Crystal & System & Theory & Remark & Result \\
\hline
H-terminated Si(100)-(2×1) (one H per dimer atom) & band of the Ru-C stretch of CH bonded to two C and Ru (the higher in wavenumber of 2 such; one mode per cell) at the reacting site after the step Si-H* + RuCp2 → Si-Ru(C5H5)* + CpH, cell area 1.2 nm² & PBEsol & the product may have lower forms & average interatomic distance in the bonds that stretch 2.143 Å \\
β-Si$_{3}$N$_{4}$(0001) with NH$_{2}$ and NH coverages of 6.0 and 6.0 nm⁻² & band of the Si-N stretch of NH2 bonded to Si (mixed with the bend of NH bonded to two Si; motion of the slab's own bonds; one mode per cell) at the reacting site after the step N-H* + SiMe2(NMe2)2 → N-SiMe2(NMe2)* + HNMe2, cell area 1.5 nm² & r2SCAN+rVV10 & the product may have lower forms & average interatomic distance in the bonds that stretch 1.717 Å; Cartesian IFC between the bonded atoms in the bond direction 21.4 eV/Å²; relative contribution of the named vibration to the band 34 % \\
α-cristobalite SiO$_{2}$(101) with a single-silanol density of 4.9 nm⁻² & band of the Hf-O stretch of OH bonded to Hf (one mode per cell) at the reacting site after the step Hf-O-H* + SiH3(NiPr2) → Hf-O-SiH3* + HNiPr2 (earlier: HfCl4 binds at O-H and loses Cl as HCl, then H2O replaces the grafted group's Cl with OH, releasing HCl (three times)), cell area 1.6 nm² & rev-vdW-DF2 & the product may have lower forms & average interatomic distance in the bonds that stretch 2.035 Å \\
Ge(100)-2×1 saturated with one OH and one H per dimer (OH groups aligned on one side of the row) & band of the Ge-O stretch of O bonded to Ge and Si (mixed with the Si-O stretch of O bonded to Ge and Si; one mode per cell) at the reacting site after the step O-H* + SiMe3(NMe2) → O-SiMe3* + HNMe2, cell area 1.3 nm² & PBEsol & the product may have lower forms & average interatomic distance in the bonds that stretch 1.804 Å \\